## α-NbO2 (I41/a), Br on O's site, on the 16f site with 3 Nb neighbours at a mean 2.04 Å
DD-RSH-CAM results
remark: a lower state may be missing; this method missed its lab check on levels
300 K emission peak width (FWHM) for capture of a VBM hole by the 0 charge state: 0.43 eV

## Σ9 (110) twist grain boundary in fcc Al
LAK + Landauer transport results
remark: the same calculation in r2SCAN missed its lab check
ASR (area-specific resistance): 0.492 fΩ m²
average reflection probability R: 39.7 %
area-normalized Landauer conductance: 0.8064 ×10¹⁵ S/m²

## clean InN(11-20), reaction Si (adatom) + In (top layer) → Si (top layer) + In (adatom) (an adatom's exchange into the top layer), 1.40 nm² cell
HSE06-D3(BJ)//r2SCAN+rVV10 results
remark: not checked against measurements
reaction barrier: 0.05 eV
reverse barrier height E_b,rev: 2.56 eV

## gas-phase reaction PH2(NCO) → PH + HNCO
CCSD(T)//PBE0-D3(BJ) results
remark: not checked against measurements; the products need a change of spin
enthalpy of activation at 298 K (one step): 269.0 kJ/mol

## [Ba(HO2)(H2O)8]⁺(aq), capped square antiprismatic, singlet, ligand bound by 1 O, protonated at O; ligand, in any protonation state: peroxide
ωB97M-V/SMD//B3LYP-D4 with no outer waters results
IAO net charge q(Ba): 1.83 e
q_IAO(HO2 ligand): -0.75 e
average H2O ligand charge (IAO): -0.01 e
q_IAO(most positive H): 0.422 e

## reaction SiF2Cl2(g) + e⁻ → SiFCl2⁺(g) + F⁻(g) + e⁻
B2GP-PLYP-D3(BJ)//ωB97X-D3(BJ) results
remark: not checked against measurements
reaction threshold energy from thermochemistry at 0 K: 11.47 eV

## amorphous InGaZnO4, Zn atom (bonded to 4 O and 1 H; to 5 O without the defect; 1.83 Å from the defect) at an O vacancy holding two H (charge +2; as one H on metal and a hydroxyl; the missing O was bonded to 1 In, 1 Ga and 1 Zn; nearest metals Zn at 1.9 Å, Ga at 2.0 Å, In at 2.5 Å, Ga at 2.7 Å and Ga at 3.1 Å)
HSE06 on r2SCAN geometries results
remark: such values missed their lab check; a learned potential made the glass
⁶⁷Zn quadrupolar coupling constant C_Q: -22.7 MHz

## wurtzite GaN doped with 4.17% B on the cation sites, (0001) film at 0% biaxial strain, one quasi-random Ga46B2N48 cell
GGA-PBEsol results
remark: not checked against measurements
electromechanical coupling factor kt²: 1.3 %

## gas-phase reaction In(NEtMe)3 → In(NHMe)(NEtMe)2 + C2H4
PBE0-D3(BJ) results
absolute value of the TS imaginary frequency: 1185 cm⁻¹
breaking C-H bond length in the transition state: 1.670 Å
breaking N-C bond length in the transition state: 1.538 Å
r‡(N···H), forming: 1.164 Å

## Ca2Rh5B4 (Fmmm), r2SCAN structure, axes a < b < c
r2SCAN + Boltzmann transport with a constant mean free path results
remark: this method missed its lab check
Hall carrier density at 295 K from the absolute value of the average Hall coefficient: 1.27 ×10²² cm⁻³
Hall mobility per nm of mean free path at 295 K: 2.74 cm²/Vs

## short-circuited Al(001)/KNbO3(001)/Al(001) capacitor with a tetragonal P4mm film, 16 cation planes thick, ending in NbO2 below and KO above, fcc Al strained to fit the film, abrupt single-domain model, polarized toward the top interface
r2SCAN+rVV10 results
remark: not checked against measurements; an electrode reconstructed; sensitive to the k-mesh; carriers spilled into the film in r2SCAN+rVV10, so barriers and fields reflect a pinned band edge, not the interface
E_z in the film (+z along the out-of-plane polarization): 0.3 MV/cm

## Ce-substituted Pca2₁ HfO2, 6.25% of cation sites, (111) film at +2% biaxial strain, one quasi-random Hf30Ce2O64 cell, uniform polarization reversal through the tetragonal structure
r²SCAN results
remark: the same calculation in r2SCAN+rVV10 missed its lab check; real films switch at far lower fields
forward-switching intrinsic E_c, from the steepest gradient of the energy–polarization path: 12.5 MV/cm
intrinsic coercive field from max. dE/dP along the path, backward switching: 12.6 MV/cm